* La2Co3CuGe4 [P-4m2]: r2SCAN largest sphere-integrated spin magnetisation 1.64 μB
* NbVRh [Imma]: r2SCAN D(E_F) 0.95 per eV per atom
* AgSe3ThTl [Cmcm]: r2SCAN+rVV10 Th NQCC (absolute value) 1018 MHz, highest pure quadrupole resonance frequency of thorium 275 MHz
* LaOY2Zr [P4/mmm]: r2SCAN lanthanum electric field gradient (V_zz) -17.0 ×10²¹ V/m², EFG asymmetry parameter η at the La site 0.00, La NQCC (absolute value) 84.6 MHz, highest pure quadrupole resonance frequency of lanthanum 18.1 MHz, yttrium electric field gradient (V_zz) -7.35 ×10²¹ V/m², EFG asymmetry parameter η at the Y site 0.25
* GeP2Sr [I-42d]: r2SCAN hole effective mass m_h* in the (001) plane 0.59 m₀, hole effective mass along c 0.24 m₀
* CH2ClI [Pna21]: r2SCAN+rVV10 Bader volume averaged over C sites 10.0 Å^3, Bader volume averaged over H sites 5.4 Å^3, Bader volume averaged over I sites 47.2 Å^3, Bader volume averaged over Cl sites 28.1 Å^3
* La3NiPt [C2/m]: r2SCAN nickel electric field gradient (V_zz) 5.98 ×10²¹ V/m², EFG asymmetry parameter η at the Ni site 0.80, Ni NQCC (absolute value) 23.4 MHz, highest pure quadrupole resonance frequency of nickel 12.9 MHz
* CuGa2ISe3 [Cm]: r2SCAN+rVV10 shifted to the HSE06 gap computed absorption onset relative to the band gap 0.34 eV, E_onset (direct absorption, α = 10/μm) 2.91 eV, direct absorption coefficient at 589 nm 2.5 per μm, η_max of an ideal 0.5 μm thick solar cell (direct transitions only) 23.6 %
* Cl6CoIrRb [C2]: r2SCAN+U+rVV10 absolute value of the spin moment μ_S at the Co site (SOC included) 2.67 μB, net spin magnetic moment including spin–orbit interaction 3.00 μB per formula unit
* Ge2Ni9Sb [P4/mmm]: r2SCAN imaginary part of the interband dielectric function at 0.5 eV 24, imaginary part of the interband dielectric function at 0.75 eV 30, imaginary part of the interband dielectric function at 1 eV 66, imaginary part of the interband dielectric function at 1.25 eV 68, imaginary part of the interband dielectric function at 1.5 eV 52, imaginary part of the interband dielectric function at 2 eV 24
* H5LaNaRh [P4/nmm]: r2SCAN shifted to the HSE06 gap ordinary index n_o at 589 nm (E ⊥ c) 2.17, RI at 589 nm (along c) 2.51
* AgF6RhSr [P312]: r2SCAN shifted to the HSE06 gap ordinary index n_o at 589 nm (E ⊥ c) 1.61, RI at 589 nm (along c) 1.58